Computed values

crystal & case & theory & remark & barrier height from the separately adsorbed reactants [eV] \\
\hline
the reaction Ir(acac)* + H* → Ir* + Hacac* on Ir(111) & Hacac: acetylacetone (enol), acac: acetylacetonate & r²SCAN+rVV10//rev-vdW-DF2 & the same calculation in rev-vdW-DF2 missed its lab check; only an estimate, as no saddle converged & 1.82 \\
Ru(10-15) surface reaction C$_6$H$_6$* + O* → c-CCHCHCHCHCH* + OH* & - & optB88-vdW//rev-vdW-DF2 & the same calculation in rev-vdW-DF2 missed its lab check & 1.53 \\
reaction iPr-amd* + O* → CH3CH(CH3)NC(CH3)NC(CH3)CH3* + OH* on Cu(111) & iPr-amd: N,N'-diisopropylacetamidinate & optB88-vdW//rev-vdW-DF2 & the same calculation in rev-vdW-DF2 missed its lab check & 0.92 \\
conversion of adsorbed RhCl(PF3)2 and adsorbed zinc into adsorbed Rh(PF3)2 and adsorbed ZnCl on Rh(111) & - & rev-vdW-DF2 & this method missed its lab check; the saddle is only one stage's, and another may be higher; DFT didn't follow the whole path; the top lies below the separated reactants or products & 0.07 \\
surface step MoF$_5$* + Al* → MoF$_4$* + AlF* on the (110) face of molybdenum & - & optB88-vdW//rev-vdW-DF2 & the same calculation in rev-vdW-DF2 missed its lab check; only an estimate, as no saddle converged & 0.33 \\